Computed values

| Compound | Symmetry | Method | Calculated band gap [eV] |
|---|---|---|---|
| YAgCdCl6 | P-31c | r²SCAN+rVV10 | 3.29 |
| SrMgBr4 | P2/m | HSE06 | 4.86 |
| CsHgNpS3 | Cmcm | HSE06 | 1.47 |
| ZnGaON | Pca21 | HSE06 | 2.68 |